DFT results

At the PBE level, WTaB2 (R-3m) shows an a-axis length of 3.200 Å and a unit-cell edge length c of 15.73 Å.
According to PBE, an As_S center in CdPbSTe (R3m) (14.3% As) has an a-axis length of 4.279 Å, a unit-cell edge length c of 21.00 Å, a mean dopant-site bond length (CN = 6) of 2.953 Å and a relative change in mean atomic volume of 0.282 %.
At the PBEsol level, Mo substituting for Mn in MnB2 (P6/mmm) (1 in 8) shows an a-axis length of 2.996 Å, a unit-cell edge length c of 2.943 Å, a mean dopant-site bond length (CN = 12) of 2.307 Å and a relative change in mean atomic volume of 2.727 %.
At the PBE+D3(BJ) level, a Sn_Hf center in CdI2-type hafnium diselenide (1 in 9) shows an a-axis length of 3.737 Å, a unit-cell edge length c of 6.072 Å, a mean dopant-site bond length (CN = 6) of 2.726 Å and a relative change in mean atomic volume of 0.770 %.
At the r²SCAN level, an In_Ca center in anhydrite II (calcium sulphate) (1 in 8) shows an a-axis length of 7.006 Å, a lattice parameter b of 6.245 Å, a unit-cell edge length c of 7.031 Å, a mean dopant-site bond length (CN = 8) of 2.515 Å and a relative change in mean atomic volume of 0.951 %.
According to rVV10, SnTaTe4 (P2/m) has an a-axis length of 6.473 Å, a lattice parameter b of 3.895 Å, a unit-cell edge length c of 7.608 Å, a D_calc of 7.025 g/cm^3, a mean nearest-neighbor separation of 2.868 Å and a conventional unit-cell parameter β of 93.32 °.
At the PBE level, SnGe (F-43m) shows an a-axis length of 6.206 Å.
According to PBE, a Bi_Ge center (next to 4 Ge) in ordered Ge0.4Si0.6 (C2/m) (1 in 12) has an a-axis length of 6.913 Å, a lattice parameter b of 3.981 Å, a unit-cell edge length c of 16.37 Å, a mean dopant-site bond length (CN = 4) of 2.712 Å and a relative change in mean atomic volume of 2.545 %.